First-principles data

We ran HISS on Y4Co4Ga (010) in C2/m, #12 (d_slab = 4.0 Å) (remark: doubtful) and found that its density of states within about 0.2 eV of the Fermi energy is 0.670 states/eV per atom. When a (11-20) film of CaGe2 (about 10 Å thick, with Mg for the outermost Ca) is calculated with DFT (PBEsol), the density of states within about 0.2 eV of the Fermi energy is 0.463 states/eV per atom. We ran hybrid DFT (HSE06) on Co2Pt4CuAl (010) in Cm, #8 (d_slab = 6.8 Å) and found that its density of states within about 0.2 eV of the Fermi energy is 0.293 states/eV per atom, its spin polarization near the Fermi level is -13.20 % and its maximum spin magnetic moment on a single atom is 2.536 μB. We ran HSE03+SOC on the (100) surface of NiBi in Cmcm (5.5 Å film) (remark: doubtful) and found that its density of states within about 0.2 eV of the Fermi energy is 0.362 states/eV per atom. When HfPdAu2 (001) in Pmmn, #59 (d_slab = 10.0 Å) is calculated with MS0, the density of states within about 0.2 eV of the Fermi energy is 0.556 states/eV per atom. We ran optB88-vdW on Ti3Fe2Ga (110) in P4/mmm, #123 (d_slab = 6.2 Å) and found that its density of states within about 0.2 eV of the Fermi energy is 0.876 states/eV per atom. We ran WC on a thin (110)-oriented layer of TiRu2Ge (with a thickness of about 8 Å) and found that its density of states within about 0.2 eV of the Fermi energy is 0.538 states/eV per atom. When the (10-10) surface of YSc3Ni4 in R-3m (6.4 Å film) is calculated with hybrid DFT (HSE06), the density of states within about 0.2 eV of the Fermi energy is 0.607 states/eV per atom. We ran optPBE-vdW on Ta11Nb (010) in Cmmm, #65 (d_slab = 20.9 Å) and found that its density of states within about 0.2 eV of the Fermi energy is 1.345 states/eV per atom. When VCoSi (11-20) in P6_3mc, #186 (d_slab = 7.7 Å) is calculated with rVV10, the density of states within about 0.2 eV of the Fermi energy is 1.073 states/eV per atom. We ran DFT (PBEsol) on Sr2Ru3O8 (110) in C2/m, #12 (d_slab = 16.2 Å) and found that its density of states within about 0.2 eV of the Fermi energy is 0.512 states/eV per atom, its spin polarization near the Fermi level is -24.62 % and its maximum spin magnetic moment on a single atom is 0.752 μB. We ran rev-vdW-DF2 on Ir2Ni (001) in Immm, #71 (d_slab = 11.7 Å) and found that its density of states within about 0.2 eV of the Fermi energy is 1.538 states/eV per atom. We ran OFR2 on HfMoN in P4/nmm, #129 and found that its density of states within about 0.2 eV of the Fermi energy is 0.390 states/eV per atom. We ran DFT-LDA on a thin (010)-oriented layer of Nb3Mo2Ru (roughly 14 Å in thickness, corresponding to a {110} face of the cubic parent) (remark: doubtful) and found that its density of states within about 0.2 eV of the Fermi energy is 0.731 states/eV per atom. We ran DFT (PBEsol) on Pt2Ag5 in C2/m, #12 and found that its density of states within about 0.2 eV of the Fermi energy is 0.331 states/eV per atom. When NiCu4Al2 (11-20) in R3m, #160 (d_slab = 6.6 Å) is calculated with EV93, the density of states within about 0.2 eV of the Fermi energy is 0.462 states/eV per atom.